Computed values

amorphous InGaZnO4, Ga atom (bonded to 4 O at 1.79 to 1.89 Å), defect-free, quenched sample 1 by LAK on r2SCAN geometries (remark: such values missed their lab check; a learned potential made the glass) => ⁷¹Ga quadrupole coupling C_Q (eQV_zz/h) 16.3 MHz